DFT results

Q: What does PBEsol give for the (10-10) surface of Ca3ZnAl3Sn2 [P-62m] (6.3 Å film)?
A: The density of electronic states g(E) within roughly 0.2 eV on either side of the Fermi level is 0.653 states/eV per atom.

Task: estimate the optB88-vdW result for the (100) surface of Ba-Sr-Ca compound Ba₃Sr₂Ca [Cmmm, orthorhombic] (9.9 Å film) (remark: doubtful).
Answer: density of electronic states g(E) within roughly 0.2 eV on either side of the Fermi level 1.361 states/eV per atom

Task: estimate the mBEEF result for a (100)-oriented film of Nb-In compound Nb₂In₅ (about 10 Å thick).
Answer: density of electronic states g(E) within roughly 0.2 eV on either side of the Fermi level 0.815 states/eV per atom

Task: estimate the r2SCAN+D3(BJ)-ATM+SOC result for the (001) surface of gold bismuth telluride AuBiTe [P2₁3, cubic] (13.8 Å film).
Answer: density of electronic states g(E) within roughly 0.2 eV on either side of the Fermi level 0.397 states/eV per atom